DFT results

optB88-vdW//rev-vdW-DF2 run on HCl/t-MoSi2(112) (Si-terminated) (remark: the same calculation in rev-vdW-DF2 missed its lab check) finished: Ead (negative = bound) = -0.30 eV
GGA-PBEsol run on PdSi in #62, Pd lattice sites left vacant at random, 6.2 defects per 100 lattice sites, i.e. 12% of the Pd sublattice (remark: a cell changed shape, which a film might not allow) finished: crystallographic density Dx = 7.19 g/cc, relative volume difference from the pristine crystal with the same number of sites (uncertain by 0.5 percentage points or more) = -3.7 %
scalar-relativistic CCSD(T) run on pair of neutral Ru and Sb atoms in vacuum, lowest electronic state found, classical scattering, repulsive part of the potential, vs. center-of-mass energy (remark: not checked against measurements; a point of its curve is missing) finished: momentum transfer cross-section σmt at a collision energy of 100 eV = 5.36 Å²
scalar-relativistic LDA run on an isolated pair of neutral N and In atoms, lowest electronic state found, relative to the separate atoms (remark: not checked against measurements) finished: E_int at R = 1.6 Å = -0.450 eV, E_int at R = 1.8 Å = -2.134 eV, E_int at R = 2 Å = -2.611 eV
optB88-vdW//rev-vdW-DF2 run on Si-terminated C49-TiSi2(021) slab (cell edges a < c < b) with adsorbed Ti(C6H6)2 (remark: the same calculation in rev-vdW-DF2 missed its lab check) finished: Ead (negative = bound) = -1.01 eV, formation energy with Ti(s), CH4(g) and H2(g) as reference states = 11.50 eV
HSE06 (partly with r²SCAN force constants) + T-matrix and Boltzmann transport run on 4H-SiC, Au on the C site, 4H, hex. C site, net charge +3, excl. free-carrier scattering, orientation avg. (remark: the same calculation in r2SCAN missed its lab check on dopants that give free carriers; the defect's scattering is probably a little low; from a small supercell, whose images affect the defect strongly) finished: n_defect for a 10% reduction in κL at room temperature = 1.3e+18 per cm³, n_defect for a 50% reduction in κL at room temperature = 3.2e+19 per cm³
r²SCAN-D4//PBE0-D3(BJ) run on gas-phase reaction Ta2(CH3O)10 → 2 Ta(CH3O)5 (remark: not checked against measurements) finished: Δ_dissH(298 K) = 145.6 kJ mol⁻¹
r2SCAN meta-GGA run on wurtzite AlN in #186, Mo on the Al site, charge +3, atom: Al with 4 N at 1.86 to 2.02 Å, 3.2 Å from the defect finished: QTAIM atomic charge of Al in the ground state = 2.40 e, Bader charge difference Δq of Al (defective minus pristine crystal) = 0.00 e
rev-vdW-DF2 run on MoHCp adsorbed on Mo(110) finished: shortest Mo-Mo bond length at the adsorbate/surface interface = 2.42 Å, shortest adsorbate-to-substrate C–Mo bond distance = 2.15 Å, shortest adsorbate-to-substrate H–Mo bond distance = 1.87 Å, longest C–C bond in the adsorbed species = 1.49 Å, d(Mo–C) in the adsorbate = 2.52 Å, d(Mo–H) in the adsorbate = 1.88 Å
DFT-LDA run on polar orthorhombic (Pca21) HfO2 with Ce on 6.25% of the cation sites, ε = -3% (biaxial), (001) film, Hf30Ce2O64 SQS supercell, uniform P reversal, oxygen moving across the cation planes via a Pbcm structure (remark: not checked against measurements) finished: switching barrier Eb = 119.0 meV per formula unit, end-point energy difference of the switching path (final minus initial) at fixed dopant arrangement = -0.2 meV per formula unit, spontaneous polarization Ps (half the switched charge along c) = 69.4 μC/cm2
r²SCAN+rVV10 run on Sc-substituted AlN in the layered hexagonal phase, kept flat, with Sc at 25% cation-site occupancy, epitaxially strained to the (0001) plane of the wurtzite phase at +2% biaxial strain, single Al36Sc12N48 SQS finished: ECN(Al) = 4.0, mean bond length at Al sites = 1.901 Å, ECN(Sc) = 4.6, mean bond length at Sc sites = 2.067 Å, ECN(N) = 4.0, mean bond length at N sites = 1.935 Å
B2GP-PLYP-D3(BJ)//ωB97X-D3(BJ) run on gas-phase dissociative ionization e⁻ + AlMeEt → AlEt + CH3⁺ + 2 e⁻ (remark: not checked against measurements) finished: thermochemical onset at 0 K = 11.67 eV
LAK + defect scattering theory run on Mo3Al8 in #12, vacant Mo site, Mo(4i), β = 101° (remark: not checked against measurements; only the initial slope, as a whole at.% may add far less; may not be converged with the cell's size) finished: orientationally averaged specific residual resistivity (dilute limit) = 16400 μΩ cm per at.%
r²SCAN on r²SCAN+rVV10 geometries run on surface-hydroxylated m-HfO2(-111) (2.3 OH_t and 2.3 OH_br per nm²), surface O atom (bonded to 2 Hf, and to Al of the adsorbate; accepting an H bond from O; 0.6 Å below the adsorbate-free surface's top heavy atom) beside intact adsorbed AlEt3, θ = 0.76 nm⁻² (remark: a bond of the surface opens) finished: Q_Bader of O (ground state) = -1.45 e, Bader charge of O with the core hole (hole charge included) = -0.87 e
r²SCAN+rVV10 run on 10-cation-layer free-standing (11-20) slab of hexagonal wurtzite GaN (P63mc), NH3 adsorbed on both faces, 1 per 29 Å² on each (remark: not checked against measurements) finished: eff. coordination no., cation layer 1 from the surface, avg. of both faces = 3.4, eff. coordination no., cation layer 2 from the surface, avg. of both faces = 4.0, eff. coordination no., cation layer 3 from the surface, avg. of both faces = 4.0, eff. coordination no., cation layer 4 from the surface, avg. of both faces = 4.0, eff. coordination no., cation layer 5 from the surface, avg. of both faces = 4.0
PBEsol on HSE06 geometries run on SiO2/Si(110) stack (structure 2), Si dangling bond (backed by three Si, a centre of the Pb family) (charge +1; 1.5 Å into the Si from the interface; nearest its centre are Si at 0.0 Å, Si at 2.3 Å and Si at 2.4 Å) in a stack (remark: atoms' shifts narrowly missed their lab check; one small model of the interface) finished: initial-state contribution to the defect-induced Si 2p binding-energy shift ΔEB of an individual atom 3.9 Å from the defect center (algebraically higher of 2 distinct shifts at that distance) = 0.36 eV, O 1s ΔBE due to the defect (initial state, single atom, r = 3.9 Å from the defect centre) = 0.25 eV, Si 2p ΔBE due to the defect (initial state, single atom, r = 4.1 Å from the defect centre) = 0.30 eV, change in Si 2p binding energy on introducing the defect (initial-state model, 2-atom average at 4.2 Å from the defect centre) = 0.29 eV
ωB97M-V//ωB97X-D3(BJ) run on gaseous AlBr3(C2H4), name: tribromo(ethylene)aluminium finished: weight of C-centered 2p orbitals in the relaxed anion's excess-electron orbital = 83 %, weight of Br-centered 4p orbitals in the relaxed anion's excess-electron orbital = 5 %, root-mean-square orbital radius r_rms of the excess electron (relaxed anion) = 1.8 Å
PBE0-D3(BJ)/SMD//B3LYP-D4 run on aqueous cleavage of the Sn-O bond of Sn(OH)3-OSn(OH)2CH3 (a cluster model of a tin-oxo resist) by HF2⁻, 3 additional explicit H₂O, etchant at 1 mol L⁻¹, path starting with binding of the new group at the metal center (remark: this method missed its lab check; includes the metal's uptake of water; the metal may hold too few waters; forms with a further bridge, which can be much lower, were left out) finished: relative Gibbs energy of the pre-reactive complex (25 °C, separated reactants as zero) = -10.2 kJ mol⁻¹, Gibbs free energy of the first transition state (Sn-F bond formation and H transfer) relative to the separated reactants at 25 °C = 7.2 kJ mol⁻¹, Gibbs free energy of the intermediate (bond intact, new non-water ligand on the metal) relative to the separated reactants at 25 °C = -46.8 kJ mol⁻¹, G_rel(TS2) at 25 °C (Sn–O bond rupture, isolated reactants = 0) = -10.6 kJ mol⁻¹, Gibbs free energy of the product complex relative to the separated reactants at 25 °C = -61.5 kJ mol⁻¹
r²SCAN ΔSCF run on orthorhombic Hf0.5Zr0.5O2 between TiN(111) electrodes with 5.6 more O per nm², O atom (bonded to 2 Ti at 2.02 to 2.19 Å and 2 Zr at 2.14 to 2.23 Å; 1.6 Å into the orthorhombic Hf0.5Zr0.5O2 from the electrode's outer plane that the polarization points away from) in a stack (remark: atoms' shifts narrowly missed their lab check; one small model of the interface; the oxide has a head-to-head domain wall; the shift's zero is unsure by a few tenths of an eV) finished: ΔEB(O 1s) relative to the average at 3–5.5 Å from the metal in orthorhombic Hf0.5Zr0.5O2 = -1.15 eV
LAK on r²SCAN geometries run on a-InZnO (In:Zn = 2:1), H atom (neighbours In at 1.91 Å (which has 3 O), Zn at 1.99 Å (4 O), Zn at 2.07 Å (4 O); nearest O at 2.47 and 2.48 Å) at an O vacancy holding one H (charge 0; as H on metal; the missing O was bonded to 3 In; nearest metals In at 2.0 Å, In at 2.0 Å, In at 2.7 Å, In at 3.4 Å and In at 3.5 Å) (remark: not checked against measurements; a learned potential made the glass; it may ionize in a larger cell; this form is never the stable one in HSE06) finished: ¹H isotropic hyperfine coupling constant = 40.3 MHz, principal value of A(¹H) with the smallest magnitude = 39.0 MHz, principal value of A(¹H) with the second-largest magnitude = 39.4 MHz, ¹H HFCC (largest-magnitude principal component) = 42.5 MHz
a mean-field microkinetic model on RPBE//rev-vdW-DF2 (worse than guessing on published processes) run on thermal ALD of Ni2Si on Ni-terminated δ-Ni2Si(100) (axes b < a < c) from Ni(Me-amd)2, then SiH3N(CH3)2, doses: 10 Pa for 2 s then 100 Pa for 10 s, with 5 s purges, Me-amd: N,N'-dimethylacetamidinate (remark: this model missed its lab check; growth from the precursor alone may be false; the precursor already loosens a ligand as it lands; the model has no sink for the precursor's carbon, so any that stays limits growth; saturation is unsure, as dense layers rebuild the surface; unlimited, CVD-like growth from an endless supply of gas, off the film's composition, with solid C favoured) finished: net Ni loading per cycle at T = 100 °C = 1900 atoms/nm², net Si loading per cycle at T = 100 °C = 98 atoms/nm²
transition-state theory on ωB97M-V//PBE0-D3(BJ) run on the gas-phase reaction SbH2(NEtMe) → SbH + HNEtMe (remark: not checked against measurements; the products need a change of spin) finished: lg(k∞/s⁻¹) at T = 200 °C = -5.7, lg(k∞/s⁻¹) at T = 300 °C = -2.4, lg(k∞/s⁻¹) at T = 400 °C = -0.1
transition-state theory on optB88-vdW//r²SCAN+rVV10 run on amorphous Al2O3 surface bearing 7.2 OH groups per nm², MoOCl4 adsorbed on a full inhibitor layer of aniline (bound by aniline + OH* → C6H6N* + H2O; 4.5 per nm²), cell footprint 1.11 nm² (remark: not checked against measurements; one patch of a glass that a learned potential made; the adsorbed precursor is ionized, so this holds only at about one per cell; the slab has a lower form; with estimated vibrations) finished: Arrhenius activation energy Ea,des for desorption of the intact molecule, T = 400 °C = 0.75 eV, log10[k_des,mol (s⁻¹)] at 250 °C = 9.0, log10[k_des,mol (s⁻¹)] at 400 °C = 10.7, log10[k_des,mol (s⁻¹)] at 550 °C = 11.7
r²SCAN on r²SCAN+rVV10 geometries run on organosilicate glass (SiCOH) with one methyl group to each Si (modelled as Si22C22O33H66), reaction Si-CH3 + HF → Si-F + CH4 of one molecule with one Si-CH3 bond, at one 1.86 Å bond picked for a low transition state, with the attacked Si bonded to 2 O and 2 C, and the leaving C to 3 H and 1 Si at angles of 110°, 111° and 112° to the bond (remark: not checked against measurements; the glass is a bond-switching model) finished: energy of the molecular precursor state relative to the gas-phase molecule plus the empty glass = -0.41 eV